{"formula": "trititanium aluminide", "sg": "I4/mmm", "case": "neutral Ti monovacancy (V_Ti) (site 1 of 2), 36-atom simulation cell, Ti-rich chemical potentials", "xc": "PET-OMAD-S (machine-learned potential)", "energy of formation [eV]": 2.39}
{"formula": "NpPd₂Si₂", "sg": "I4/mmm", "case": "(100) face, 4.0 Å thick film", "xc": "PBEsol", "remark": "not the ground state", "mean nearest-neighbour distance [angstrom]": 2.486, "film thickness measured between the outermost atomic centers [angstrom]": 2.247, "shortest interatomic contact [angstrom]": 2.377}